Computed values

When PbO2 [Pnma] (+1.5% biaxial strain in the (010) plane, other dimensions held) is calculated with DFT (r2SCAN) (remark: doubtful), the energy relative to the unstrained cell is 3.757 meV/atom.
When CeCoGeH [P4/nmm] (-1.6% biaxial strain in the (110) plane) is calculated with DFT-PBEsol, the energy relative to the unstrained cell is 5.400 meV/atom and the mean in-plane stress, positive in tension is -3.598 GPa.
When tetragonal RuIr8 [I4/mmm, no. 139] (uniaxial strain ∥ [100]: +1.5%) is calculated with MACE-MPA-0 (machine-learned potential), the energy relative to the unstrained cell is 5.799 meV/atom and the uniaxial stress, positive in tension is 8.411 GPa.
We ran DFT (r2SCAN) on tetragonal CaAuGa6 [P4/mmm, no. 123] ((001) in-plane biaxial strain of +3%) and found that its energy relative to the unstrained cell is 5.619 meV/atom and its mean in-plane stress, positive in tension is 1.697 GPa.
We ran EAM (force field) on orthorhombic FePd6Ni2 [Fmmm, no. 69] ((001) in-plane biaxial strain of +2.4%) and found that its energy relative to the unstrained cell is 6.117 meV/atom and its mean in-plane stress, positive in tension is 2.721 GPa.
When tetragonal La2AsN [P4/mmm, no. 123] (uniaxial strain ∥ [110]: +2.4%) is calculated with DFT-PBEsol, the energy relative to the unstrained cell is 6.809 meV/atom and the uniaxial stress, positive in tension is 3.730 GPa.
We ran DFT (r2SCAN) on orthorhombic MgCd3S3Se [Pmmm, no. 47] ((100) in-plane biaxial strain of +1.5%) and found that its energy relative to the unstrained cell is 3.655 meV/atom and its mean in-plane stress, positive in tension is 2.075 GPa.
We ran PET-OMat-S+D3(BJ) (machine-learned potential) on monoclinic C4H9NO4Se [Pc, no. 7] ((001) in-plane biaxial strain of +1.6%) and found that its energy relative to the unstrained cell is 0.354 meV/atom and its mean in-plane stress, positive in tension is 0.377 GPa.